DFT results

| Formula | Symmetry | Functional | Result |
|---|---|---|---|
| C20H24N6NiO4 | P-1 | r2SCAN+rVV10 | band gap pressure coefficient -17.8 meV/GPa; theoretical bandgap volume deformation potential αV 0.24 eV; theoretical aV (lowest direct gap) 0.06 eV; bulk modulus −V(∂P/∂V) 13.3 GPa |
| Ca2Fe2Si2C | C2/m | DFT-r2SCAN | largest sphere-integrated spin magnetisation 1.13 Bohr magnetons |
| Na3BiCl6 | C2 | r2SCAN+rVV10 | E_form -1.77 eV/atom |
| Ra2PtPuO6 | Fm-3m | r2SCAN+U | EFG tensor eigenvalue Vzz for Ra 0.37 ×10²¹ V/m²; η of the EFG at Ra 0.00; EFG tensor eigenvalue Vzz for O 11.2 ×10²¹ V/m²; η of the EFG at O 0.11; modulus of the oxygen nuclear quadrupole coupling e²Qq/h 6.96 MHz; highest pure quadrupole resonance frequency of oxygen 2.08 MHz |
| NaLaSiS4 | P21 | DFT-r2SCAN | NN Si–S separation 2.09 Å; NN La–S separation 2.88 Å; NN Na–S separation 2.94 Å |
| Hg2In2ClF | Pmc21 | r2SCAN+rVV10 | average Bader charge of Hg -0.11 e; average Bader charge of In 0.89 e; average Bader charge of Cl -0.72 e; average Bader charge of F -0.82 e |
| Nb5Cr | Cmmm | DFT-r2SCAN | d ln M/d ln V 3.80; bulk modulus −V(∂P/∂V) 151 GPa |
| La6CuZn5 | Immm | DFT-r2SCAN | 3d-projected electron count per Zn site in the occupied bands 9.9; occupied Zn 3d band center relative to the Fermi level -7.19 eV |